Calculated properties

α-cristobalite SiO2(101) surface with 4.9 single silanol groups per nm², band of the torsion of OH bonded to Si (one mode per cell) at the reacting site before the step O-HfCl3* + iPrOH → O-HfCl2(OiPr)* + HCl (earlier: HfCl4 binds at O-H and loses Cl as HCl), in-plane cell area of 1.6 nm² by rev-vdW-DF2 (remark: not checked against measurements) → IIR per cell (E ⊥ surface) 2.9 km/mol